[ωB97X-D3(BJ)] gas-phase reaction Sc(NH2)Cl2 + NH3 → Sc(NH2)2Cl + HCl: r(Sc–N) for the bond formed in the first product = 1.97 angstrom, Mayer bond order of the new Sc-N bond in the first product = 1.04, first product's Hirshfeld charge on scandium = 0.74 e, r_H–Cl (new bond in product 2) = 1.28 angstrom, second-product Mayer bond order for the newly created H–Cl bond = 0.99